DFT results

Task: estimate the DFT-HSE06 result for V_O near an interface of the La-doped HfO$_2$/SiO$_2$/Si(001) stack (0.3 Å into the amorphous SiO2 from interface 3, the second interface of SiO2 with HfO2, total charge 0, reaction: the O vacancy + H2 → 2 H on its cations) (remark: one path at one site in one model; not checked against measurements).
Answer: initial-state energy relative to the isolated neutral site and gas-phase H$_2$ 0.12 eV, transition-state energy relative to the isolated neutral site and gas-phase H$_2$ 0.28 eV and E$_{FS}$ − E(site⁰) − E(H$_2$, gas) -1.05 eV

Task: estimate the r2SCAN+rVV10 result for a regular Zr-O bond near the interface of orthorhombic Hf0.5Zr0.5O2(100) on amorphous SiO2 (0.6 Å into the orthorhombic Hf0.5Zr0.5O2 from interface 1, total charge 0, reaction: Zr-O + H2 → Zr-H + H-O) (remark: one path at one site in one model; not checked against measurements).
Answer: initial-state energy relative to the isolated neutral site and gas-phase H$_2$ -0.01 eV, transition-state energy relative to the isolated neutral site and gas-phase H$_2$ 1.62 eV and E$_{FS}$ − E(site⁰) − E(H$_2$, gas) 0.84 eV

Q: What does DFT-r2SCAN give for an O vacancy near the interface of monoclinic HfO2(001) on amorphous SiO2 (0.5 Å into the monoclinic HfO2 from interface 2, total charge 0, reaction: the O vacancy + H2 → 2 H on its cations) (remark: one path at one site in one model; the start is hardly a minimum; not checked against measurements)?
A: The initial-state energy relative to the isolated neutral site and gas-phase H$_2$ is 1.41 eV.

Q: What does DFT-HSE06 give for a regular Si-O bond near the interface of SiO2 on Si(001) (0.5 Å into the Si from interface 1, total charge 0, reaction: Si-O + H2 → Si-H + H-O) (remark: one path at one site in one model; not checked against measurements)?
A: The initial-state energy relative to the isolated neutral site and gas-phase H$_2$ is 0.16 eV, the transition-state energy relative to the isolated neutral site and gas-phase H$_2$ is 2.22 eV and the E$_{FS}$ − E(site⁰) − E(H$_2$, gas) is 1.13 eV.

Q: What does HSE06+D3(BJ) give for V_O near the a-Al$_2$O$_3$/1L-WSe$_2$ interface (1.7 Å into the amorphous Al2O3 from interface 1, total charge 0, reaction: the O vacancy + H2 → 2 H on its cations) (remark: one path at one site in one model; an end point may not be fully relaxed; may include a change elsewhere in the stack; not checked against measurements)?
A: The initial-state energy relative to the isolated neutral site and gas-phase H$_2$ is 0.27 eV, the transition-state energy relative to the isolated neutral site and gas-phase H$_2$ is 1.32 eV and the E$_{FS}$ − E(site⁰) − E(H$_2$, gas) is -0.46 eV.

Task: estimate the r2SCAN+rVV10 result for a pristine Hf-O bond near the interface of amorphous HfO$_2$ on one-layer MoS$_2$ (1.6 Å into the amorphous HfO2 from interface 1, total charge 0, reaction: Hf-O + H2 → Hf-H + H-O) (remark: one path at one site in one model; not checked against measurements).
Answer: initial-state energy relative to the isolated neutral site and gas-phase H$_2$ 0.59 eV, transition-state energy relative to the isolated neutral site and gas-phase H$_2$ 1.15 eV and E$_{FS}$ − E(site⁰) − E(H$_2$, gas) 0.93 eV

Q: What does HISS give for a regular Hf-O bond near the interface of HfO2 on Ge(001) (1.8 Å into the amorphous HfO2 from interface 1, the upper (001) face of Ge against HfO2, total charge 0, reaction: Hf-O + H2 → Hf-H + H-O) (remark: one path at one site in one model; an end point may not be fully relaxed; not checked against measurements)?
A: The initial-state energy relative to the isolated neutral site and gas-phase H$_2$ is 0.27 eV and the E$_{FS}$ − E(site⁰) − E(H$_2$, gas) is 1.40 eV.

Task: estimate the DFT-HSE06 result for a normal Hf-O bond in the near-interface region of HfO$_2$ on GaAs(110) (1.8 Å into the amorphous HfO2 from interface 1, the upper (110) face of GaAs against HfO2, total charge 0, reaction: Hf-O + H2 → Hf-H + H-O) (remark: one path at one site in one model; the reactants have a lower arrangement; not checked against measurements).
Answer: initial-state energy relative to the isolated neutral site and gas-phase H$_2$ 0.61 eV

Task: estimate the HISS result for an O vacancy near the interface of amorphous SiO2 on monolayer MoS2 (3.2 Å into the amorphous SiO2 from interface 1, total charge 0, reaction: Si-Si + H2 → Si-H + H-Si) (remark: one path at one site in one model; may include a change elsewhere in the stack; not checked against measurements).
Answer: initial-state energy relative to the isolated neutral site and gas-phase H$_2$ -0.01 eV, transition-state energy relative to the isolated neutral site and gas-phase H$_2$ 2.42 eV and E$_{FS}$ − E(site⁰) − E(H$_2$, gas) -0.89 eV